DFT results

HSE gives the (100) facet of LaAu₂GaSi (space group #129) (8.7 Å thick film) (remark: doubtful: it includes the strain energy of another functional's geometry) a specific surface energy of 1.2 J/m^2.

r²SCAN predicts that a neutral vacancy on the cobalt sublattice in Y₃CoNi₂ (space group #123) (24-atom supercell) has a density of states within about 0.4 eV of the Fermi energy of 0.600 states/eV per atom.

N12 predicts that a neutral vacancy on the tin sublattice (next to 2 S and 4 Se) in Sn₂Ge₃S₂Se₃ (space group #8) (50-atom cell, chemical potentials of the pure elements) (remark: doubtful: it includes the strain energy of another functional's geometry) has a formation enthalpy of 0.2 eV.

r²SCAN gives rubidium-site barium in RbCaH₂F (space group #123) (1/6 substitution) a substitution energy E_sub of 0.2 eV.

HSE gives neutral zinc on the vanadium site in V₂Ir₃Zn (space group #123) (24-atom cell, chemical potentials of the pure elements) (remark: doubtful: it includes the strain energy of another functional's geometry) a formation enthalpy of 0.4 eV.

r²SCAN gives Lu3Ru2Ni (space group P4/mmm) a unit-cell edge length a of 3.325 Å, a lattice parameter c of 9.756 Å, a calculated density of 12.09 g/cm^3, a mean nearest-neighbour (NN) spacing of 2.840 Å and a mean interatomic distance between lutetium and its 8 nearest neighbouring atoms of 2.859 Å.

r2SCAN+rVV10 gives the (010) facet of Y₂PdAuAl₄ (space group #38) (8.7 Å thick film) a density of states within about 0.2 eV of the Fermi energy of 0.469 states/eV per atom.

r²SCAN gives Ca₂Fe₂O₄BrCl (space group #8) a formation energy per atom of -2.3 eV atom⁻¹.

MS0 gives KSc₂F₇ (space group #65) a calculated largest gap near E_F of 6.714 eV and a calculated occupied-unoccupied gap of 6.714 eV.

PBEsol+D4 gives the (112̄0) facet of Li₂UN₂ (space group #164) (3.4 Å thick film) a vacuum work function of 2.5 eV.

GGA-PBEsol predicts that manganese-site vanadium in L12 MnNi₃ (1/8 substitution) (remark: doubtful) has a total spin moment m_s of the cell of 31.66 μB.

GGA-PBEsol predicts that the (001) surface of ZrTaN3 (space group Pnma) (12.0 Å film) has an ionization potential (IP) of 5.0 eV.